Computed values

r2SCAN gives tetragonal LaRu2As2 (No. 139) a DOS near EF (about ±0.2 eV) of 0.487 states/eV per atom, a directionally averaged bare plasma frequency of 4.163 eV, an ab-plane unscreened plasma frequency of 3.422 eV, a Drude plasma energy ħω_p along the c axis of 5.345 eV, a ⟨ρλ⟩ (orientational average) of 15.20 10⁻¹⁶ Ω m² and a product of resistivity and electron mean free path in the ab plane of 22.51 10⁻¹⁶ Ω m². AM05 gives cubic Hf2Rh6C (No. 225) a DOS near EF (about ±0.2 eV) of 0.669 states/eV per atom. PET-OMat-S (machine-learned potential) gives rhombohedral CaPd2Sn (No. 166) a modulus of rigidity (Hill average) of 30.57 GPa, a Hill-averaged Young's modulus of 77.62 GPa, a second-order elastic constant C11 of 148.7 GPa, a second-order elastic constant C12 of 69.50 GPa, a second-order elastic constant C13 of 17.89 GPa and a second-order elastic constant C33 of 64.39 GPa. PET-MAD-S 1.6+D3(BJ) (machine-learned potential) gives tetragonal BeO (No. 87) (+3% biaxial strain in the (001) plane) an orientation-averaged phonon thermal conductivity at 300 K of 76.38 W m-1 K-1, an in-plane (⊥ c) lattice thermal conductivity at 300 K of 61.72 W m-1 K-1, a c-axis lattice thermal conductivity at 300 K of 105.7 W m-1 K-1 and an average lattice thermal conductivity of the isotopically pure crystal at 300 K of 76.57 W m-1 K-1. Experiment gives unstrained BeO (P63mc) a thermal conductivity of 209 W/(m K) (311 K) and a thermal conductivity of 250 W/(m K) (substrate). Experiment gives unstrained BeO (bromellite, P63mc) a thermal conductivity of 370 W/(m K) (in the basal plane).